DFT results

hexagonal gallium nitride, Li_{Ga}–Si_{Ga} center, charge 0, spin 1/2, about Cs symmetry, nucleus: Si with 4 N at 1.73 to 1.79 Å, part of the defect, 5.13 Å from the atom with the most spin / r²SCAN on HSE06 geometries / local spin population from Voronoi analysis: 0.000 electrons
antiparallel bilayer of CdI2-type ZnBr2 midway between AbC AcB and AbC BaC stacking, site order: bottom to top, uppercase = anion / r²SCAN+rVV10 (remark: not checked against measurements) / relative stacking energy (AbC AcB set to zero): 10.94 meV per unit cell / interlayer spacing d (between the facing atomic planes): 3.389 Å
niobium disilicide (NbSi2) (#180), freestanding 1.2 nm (10-10) film, 17 atomic planes thick, silicon outermost on each side, initially 0.66 Å from the silicon plane beneath / DFT-r2SCAN / g(EF), electronic density of states per atom at the Fermi level: 0.541 states/(eV atom)
the Ti-terminated C49 TiSi2(010) / 8 Cl atoms per nm² / Si2-terminated C49 TiSi2(010) junction, listed from the bottom up, close-packed rows parallel / DFT-r2SCAN (remark: an idealized interface) / net charge per unit area of the Cl from Bader analysis: -5.2 e/nm²
a-In–Ga–Zn–O with cation ratio In:Ga:Zn = 3:2:1, O atom (neighbours Zn at 2.01 Å (which has 5 O), In at 2.11 Å (5 O), In at 2.17 Å (6 O), In at 2.26 Å (6 O)), defect-free, melt-quenched sample 6, broadened by 1 eV, energy scale aligned to the experimental peak of ZnO / r²SCAN with a full core hole (remark: not checked against measurements; a learned potential made the glass) / X-ray absorption cross-section σ at O K-edge peak 1 of 3: 0.72 Mb / σ_abs at O K-edge peak 2 of 3: 0.92 Mb / O K-edge absorption cross section at the 3rd of 3 peaks: 0.43 Mb
Ru2Al3 (#139), Ta diffusion via vacancies, replacing aluminum, with an aluminum-site vacancy as its partner / RPBE on r²SCAN geometries (remark: the same calculation in r2SCAN missed its lab check; a lower, disordered structure isn't counted) / extrinsic diffusion activation energy (fixed vacancy concentration): 1.28 eV
P42/nmc-phase ZrO2 with 3.12% Sr cation substitution, charge-compensated by vacancies on 1.56% of O sites, plus uncompensated vacancies on another 3.12% of O sites, unstressed, disorder represented by a single Zr31SrO61 quasirandom cell / HSE06 on r²SCAN+rVV10 geometries (remark: not checked against measurements) / highest occupied electronic level measured from that of the polar Pca2_1 structure, with energies lined up at the anions: 0.53 eV / CBM position referenced to the CBM of the polar Pca21 phase, using anion alignment: 0.41 eV
a-In–Ga–Zn–O with cation ratio In:Ga:Zn = 2:1:2, O atom (bonded to 3 In and 1 Zn; 2.74 Å from the defect) at interstitial H (charge -1; as H on metal; nearest metals Zn at 1.6 Å, Ga at 2.9 Å, In at 3.0 Å, Zn at 3.0 Å and In at 3.5 Å) / LAK on r²SCAN geometries (remark: such values missed their lab check; a learned potential made the glass; usually not the lowest form at this charge) / ¹⁷O quadrupolar coupling constant C_Q: -2.59 MHz
N diffusion along the coincidence interface of Ru(0001) with N-terminated wurtzite AlN(000-1), 4:3 lattice match, 30° rotation, strains of 0.5% and 0.5% in AlN / DFT-PBEsol (remark: the same calculation in r2SCAN missed its lab check; an idealized interface) / interstitial N Em ∥ [2-1-10]: 1.35 eV / interstitial N Em ∥ [01-10]: 1.35 eV
AlMe2(OiPr) adsorbed on Si(111), with one CH3 on each top Si atom, coverage 0.87 per nm², intact / r²SCAN+rVV10 / Bader charge on the adsorbate (net, positive for electron loss): -0.01 e / ΔE_vac on adsorption: 0.11 eV
a-In–Ga–Zn–O with cation ratio In:Ga:Zn = 2:3:1, Zn atom (bonded to 4 O; 3.74 Å from the defect) at an O vacancy with one H 2.5 Å away (charge -1; as H on metal; the missing O was bonded to 2 Ga and 1 Zn; the metals nearest to the vacant site are Ga at 1.4 Å, Zn at 1.6 Å, Ga at 2.9 Å, Ga at 3.4 Å and Zn at 3.4 Å) / DFT-r2SCAN (remark: not checked against measurements; a learned potential made the glass; metals trap two of the electrons, and in HSE06 such forms are almost never as stable as charge +1; without the cell's charged background, about 0.2 eV higher per unit of positive charge; with the core hole its sign may differ) / Zn 1s XPS binding energy shift (initial-state approximation) referenced to the mean of all Zn sites in the defect-free film: -0.11 eV / Zn 1s binding energy shift in the initial-state approximation, relative to the same atom without the defect: -0.10 eV
monoclinic HfO2 (P21/c), C on O's site next to La on Hf's site, charge 0, spin 1/2, on the O site with 4 Hf at a mean 2.20 Å, about C1 symmetry, nucleus: Hf with 6 O at 2.00 to 2.35 Å and 1 C at 2.13 Å, 2.13 Å from the atom with the most spin / r²SCAN on HSE06 geometries (remark: the isotropic part lacks core polarization) / A_iso(¹⁷⁷Hf): -18.5 MHz / dipolar ¹⁷⁷Hf hyperfine coupling constant T (A∥ = a_iso + 2T): 1.03 MHz